Calculated properties

Within transition-state theory on PBEsol with r²SCAN+rVV10's prefactor, a single Mg adatom at a close-packed step on vicinal Cu(100) (remark: the same calculation in r2SCAN+rVV10 missed its lab check on barriers) is found to have a hop frequency per pathway along the bottom of the step at 25 °C of 1.6e+09 s⁻¹, a hop frequency per pathway along the bottom of the step at 100 °C of 7.6e+09 s⁻¹, a hop frequency per pathway along the bottom of the step at 250 °C of 4.5e+10 s⁻¹ and a hop frequency per pathway along the bottom of the step at 400 °C of 1.2e+11 s⁻¹.